Simulation summary

## Nb₃TaAs₂P₂ (Cm)
MACE-MPA-0 (machine-learned potential) results
wavenumber of the lowest-lying optical phonon at the Brillouin zone centre (negative if imaginary): 108.6 1/cm

## GaZnTiAl (Pmmm)
HSEsol results
wavenumber of the lowest-lying optical phonon at the Brillouin zone centre (negative if imaginary): 162.8 1/cm

## CdScLaMg (F4̄3m), +2% uniaxial strain along [100]
SevenNet-0 (machine-learned potential) results
wavenumber of the lowest-lying optical phonon at the Brillouin zone centre (negative if imaginary): 73.97 1/cm

## Zr₃Lu (P6̄m2)
GGA-PBEsol results
wavenumber of the lowest-lying optical phonon at the Brillouin zone centre (negative if imaginary): 55.73 1/cm
ρph(300 K) in the ab plane: 60.36 μΩ-cm
ρph(300 K) along c: 100.1 μΩ-cm
electron-phonon coupling constant λ: 0.529
electron mean free path (EMFP) at room temperature: 3.252 nm

## YSc6AlN8 (Cmmm)
GGA-PBEsol results
wavenumber of the lowest-lying optical phonon at the Brillouin zone centre (negative if imaginary): 154.3 1/cm

## Mo₂W₂S₇Se (P3m1)
r²SCAN+D3(BJ) results
wavenumber of the lowest-lying optical phonon at the Brillouin zone centre (negative if imaginary): 18.03 1/cm

## HgNi₂Sc₃ (P4/mmm)
HSE06 hybrid DFT results
wavenumber of the lowest-lying optical phonon at the Brillouin zone centre (negative if imaginary): 66.54 1/cm

## NbTa₄VC₆ (P3̄m1)
PET-OMAD-S (machine-learned potential) results
wavenumber of the lowest-lying optical phonon at the Brillouin zone centre (negative if imaginary): 69.79 1/cm

## Al₂LiNaSe₄ (I4̄)
r2SCAN meta-GGA results
wavenumber of the lowest-lying optical phonon at the Brillouin zone centre (negative if imaginary): 68.85 1/cm
mean electronic dielectric constant ε∞: 4.391
zero-frequency electronic refractive index (directional average): 2.096
double refraction (ne − no): 0.023

## Ga2AlB2N5 (Imm2)
r²SCAN+rVV10 results
wavenumber of the lowest-lying optical phonon at the Brillouin zone centre (negative if imaginary): 157.7 1/cm

## Pb2AlTaO6 (Fm-3m)
WC results
wavenumber of the lowest-lying optical phonon at the Brillouin zone centre (negative if imaginary): 77.05 1/cm

## Ti₆N (P3̄1m), +0.5% biaxial strain in the (0001) plane
PET-OMat-S (machine-learned potential) results
wavenumber of the lowest-lying optical phonon at the Brillouin zone centre (negative if imaginary): 164.0 1/cm

## Ti₂Se (P6₃/mmc)
r2SCAN meta-GGA results
wavenumber of the lowest-lying optical phonon at the Brillouin zone centre (negative if imaginary): 99.29 1/cm

## Zr2Cu3Si (R-3m)
GGA-PBEsol results
wavenumber of the lowest-lying optical phonon at the Brillouin zone centre (negative if imaginary): 127.8 1/cm

## EuOH (R-3m)
GGA-PBEsol results
wavenumber of the lowest-lying optical phonon at the Brillouin zone centre (negative if imaginary): 99.73 1/cm

## InMgRbBr₆ (P312), on the lattice of RbCdInBr6
GGA-PBEsol results
wavenumber of the lowest-lying optical phonon at the Brillouin zone centre (negative if imaginary): 37.32 1/cm
mean electronic dielectric constant ε∞: 3.118
zero-frequency electronic refractive index (directional average): 1.766
double refraction (ne − no): -0.154

## Ba3GeSn2O9 (P-3m1)
HSE03 results
wavenumber of the lowest-lying optical phonon at the Brillouin zone centre (negative if imaginary): 107.4 1/cm

## Al₂NP (Pmn2₁), -2% biaxial strain in the (001) plane
GGA-PBEsol results
wavenumber of the lowest-lying optical phonon at the Brillouin zone centre (negative if imaginary): 77.19 1/cm
lattice thermal conductivity at room temperature, averaged over x, y and z: 28.72 W/mK
orientation-averaged phonon thermal conductivity at room temperature for isotopically pure material: 28.73 W/mK

## Sn₆Se₅Te (C2/m)
GGA-PBEsol results
wavenumber of the lowest-lying optical phonon at the Brillouin zone centre (negative if imaginary): 15.16 1/cm

## ScAlN₂ (C2/m), -1.5% biaxial strain in the (100) plane
r2SCAN meta-GGA results
wavenumber of the lowest-lying optical phonon at the Brillouin zone centre (negative if imaginary): 200.2 1/cm
mean electronic dielectric constant ε∞: 7.165
zero-frequency electronic refractive index (directional average): 2.677

## Sb₅AlN₃P₃ (P3m1), on the lattice of In5AlN3P3
r2SCAN meta-GGA results
wavenumber of the lowest-lying optical phonon at the Brillouin zone centre (negative if imaginary): -54.98 1/cm

## HfV2Rh9 (P-3m1), +1.6% biaxial strain in the (0001) plane, other dimensions held
GGA-PBEsol results
wavenumber of the lowest-lying optical phonon at the Brillouin zone centre (negative if imaginary): 81.41 1/cm

## Mo₆NbTa (P4/mmm)
HSE06 hybrid DFT results
wavenumber of the lowest-lying optical phonon at the Brillouin zone centre (negative if imaginary): 134.5 1/cm

## Li₂GeSiS₄ (Fmm2)
GGA-PBEsol results
wavenumber of the lowest-lying optical phonon at the Brillouin zone centre (negative if imaginary): 52.79 1/cm
mean electronic dielectric constant ε∞: 7.083
zero-frequency electronic refractive index (directional average): 2.661

## β-cristobalite SiO2 (I-42d), +1.5% shear strain between [110] and [001]
GGA-PBEsol results
wavenumber of the lowest-lying optical phonon at the Brillouin zone centre (negative if imaginary): 130.9 1/cm

## SnCdTl₂Te₃Se (Cm)
GGA-PBEsol results
wavenumber of the lowest-lying optical phonon at the Brillouin zone centre (negative if imaginary): 17.19 1/cm

## NiCoRuW (Pmmm)
PET-OMat-S (machine-learned potential) results
wavenumber of the lowest-lying optical phonon at the Brillouin zone centre (negative if imaginary): 112.9 1/cm

## HgZnSe2 (Cm), at 4 GPa
Stillinger-Weber (force field) results
wavenumber of the lowest-lying optical phonon at the Brillouin zone centre (negative if imaginary): 50.87 1/cm

## ZnY (Cmcm)
GGA-PBEsol results
wavenumber of the lowest-lying optical phonon at the Brillouin zone centre (negative if imaginary): 104.6 1/cm

## AlZnBO₄ (I4̄), +0.8% biaxial strain in the (001) plane
r²SCAN+D4 results
wavenumber of the lowest-lying optical phonon at the Brillouin zone centre (negative if imaginary): 184.3 1/cm
mean electronic dielectric constant ε∞: 2.976
zero-frequency electronic refractive index (directional average): 1.725
double refraction (ne − no): -0.009

## NbMoCN (R3m)
r2SCAN meta-GGA results
wavenumber of the lowest-lying optical phonon at the Brillouin zone centre (negative if imaginary): 158.5 1/cm

## BiAgO₂ (R3̄m)
GGA-PBEsol results
wavenumber of the lowest-lying optical phonon at the Brillouin zone centre (negative if imaginary): 44.96 1/cm
mean electronic dielectric constant ε∞: 6.692
zero-frequency electronic refractive index (directional average): 2.587
double refraction (ne − no): -0.300